| compound | space group | case | method | result |
|---|---|---|---|---|
| Mo3Nb4Rh | Pmmm | tungsten substituting for molybdenum (14-fold site), 1 out of 12 | r2SCAN+SOC | mean density of states in a window of roughly ±0.4 eV centred on E_F 0.631 states/eV per atom |
| RbLiPbCl6 | P312 | - | PBEsol | m_e* 1.01 mₑ |
| CuMo | P4/mmm | tungsten substituting for molybdenum, 1 out of 16 | r²SCAN | cell parameter a 2.563 Å; c-axis lattice parameter 4.129 Å; ⟨d_NN⟩ (dopant site, 12-fold coordination) 2.685 Å; change in average atomic volume 0.097 % |
| PtSSe | P-3m1 | 2D slab, 4L | r²SCAN | theoretical E_g 0.31 eV |